Computed values

Calculations on an In atom (bonded to 5 O; to 6 O without the defect; 2.43 Å from the defect) at an O vacancy (charge +2; the missing O was bonded to 3 In and 1 Ga; nearest metals Ga at 2.1 Å, In at 2.4 Å, In at 2.4 Å, In at 2.6 Å and In at 3.1 Å) in a-InGaZnO₄ (low density, 5.53 g/cc) with r2SCAN meta-GGA (remark: not checked against measurements; a learned potential made the glass; without the cell's charged background, about 0.2 eV higher per unit of positive charge; with the core hole its sign may differ) yield an In 1s binding energy shift in the initial-state approximation, relative to the In mean in the pristine film of 0.31 eV and an initial-state ΔBE(In 1s) vs. the same atom without the defect of 0.27 eV.
With GGA-PBEsol, we obtain for the Σ = 17 (334)[1-10] symmetrical tilt boundary in CsCl-type IrAl (remark: not checked against measurements) a work of separation of 3.67 J/m2.
With PBEsol ΔSCF on r2SCAN+rVV10 geometries, we obtain for a C atom (in C8H8O2Ru; bonded to H, 2 C and Ru; one of 2 alike) of reacted tricarbonyl(1,3-cyclohexadiene)ruthenium (split into C8H8O2Ru (on Mo and O) and CO (on Mo)) on Mo(110), with half a layer of O in threefold hollows (2×1) (coverage 0.89 per nm²) (remark: its lab check passed, but had no case like this; other products may be lower) a C 1s core-level binding energy relative to E_F (calibrated against one experimental peak) of 283.80 eV.
With transition-state theory on ωB97M-V//r2SCAN+rVV10, we obtain for the reaction Ru(EtCp)* + H2 → RuH* + EtCpH on amorphous Ta₂O₅ (4.7 OH per nm²) with Ru(EtCp)2 chemisorbed at a surface O-H site as O-Ru(EtCp)* after loss of one ethylcyclopentadiene molecule (1.27 nm² cell, gas at 10 Pa) (remark: not checked against measurements; a lower path may exist; a structure isn't fully relaxed; one patch of a glass that a learned potential made; other bonds change too; the adsorbed molecule has a nearly broken bond; the product can fall back, so it assumes a further step that takes 1 s; the saddle covers only part of the step; the slab has a lower form; with estimated vibrations) a log10 of the net rate per site in s⁻¹ at 150 °C, ignoring competing reactions of -17.4, a log10 of the net rate per site in s⁻¹ at 250 °C, ignoring competing reactions of -16.3, a log10 of the net rate per site in s⁻¹ at 350 °C, ignoring competing reactions of -15.6 and a log10 of the net rate per site in s⁻¹ at 450 °C, ignoring competing reactions of -15.1.